{"compound": "Al2ZrBa3O9", "space_group": "P-3m1, No. 164", "method": "DFT-PBEsol", "density of electronic states g(E) within roughly 0.4 eV on either side of the Fermi level [states/eV per atom]": 0.722, "shear modulus (VRH average) [GPa]": 73.86, "isotropic Young's modulus in the Voigt–Reuss–Hill (VRH) scheme [GPa]": 190.6, "elastic stiffness coefficient c11 [GPa]": 254.2, "elastic stiffness coefficient c12 [GPa]": 102.7, "elastic stiffness coefficient c13 [GPa]": 97.07}